Calculated properties

crystal; symmetry; system; experiment; method; result
orthorhombic strontium zirconium titanium oxide (Sr₃ZrTi₂O₉); Cmmm; at 6 GPa; -; HSE; calculated direct band gap 4.049 eV
Bi7SbSe12; Pm; on the lattice of Bi7SbS12; -; r²SCAN+D3(BJ); calculated direct band gap 1.021 eV
monoclinic tantalum niobium vanadium oxide (Ta₂NbVO₁₀); Cm; -; -; HSE; calculated direct band gap 2.506 eV
orthorhombic barium silver lithium selenide (BaAgLiSe₂); Cmme; -; -; GGA-PBEsol; calculated direct band gap 1.419 eV
Ta3SBr7; Cm; -; -; HSE12; "calculated direct band gap 1.894 eV; median of the optical transition energies 6.927 eV"
tetragonal K₂CdSiTe₄; I4̄2m; -; -; HSE; calculated direct band gap 1.932 eV
trigonal Hg₂CdSeTe₂; P3m1; -; -; Hartree-Fock; calculated direct band gap 5.579 eV
rhombohedral cesium bismuth sulfide (CsBiS₂); R3m; -; CsBiS2 (β, CsSbS2 type, P21/c): band gap 1.43 eV; TASK; calculated direct band gap 2.509 eV
rutile MgF2; P42/mnm; -; band gap 12.2 eV; GW (G0W0 from PBEsol); calculated direct band gap 11.39 eV
C5H13O3P; P21/c; -; -; HSE06+D3; calculated direct band gap 6.593 eV
cubic cesium lithium bismuth chloride (Cs₂LiBiCl₆); Fm3̄m; -; -; GGA-PBEsol; calculated direct band gap 3.871 eV
cubic lithium barium niobium oxide (LiBa₄Nb₃O₁₂); Im3̄m; -; -; DD-r²SCANH; "calculated direct band gap 4.705 eV; median of the optical transition energies 10.18 eV"
alpha-strontium metasilicate; -; (010)-plane biaxial strain: -1.5%, cell clamped out of plane; -; GGA-PBEsol; calculated direct band gap 4.786 eV
trigonal ordered SrAl₀.₅Ga₀.₅SnH; P3m1; -; -; SG4; calculated direct band gap 0.733 eV
orthorhombic lutetium copper oxide (LuCuO₃); Pbcm; -; -; r²SCANh; "calculated direct band gap 2.147 eV; median of the optical transition energies 4.141 eV"
BaAl2GeO6; R-3; -; -; DD-r²SCANH; calculated direct band gap 7.449 eV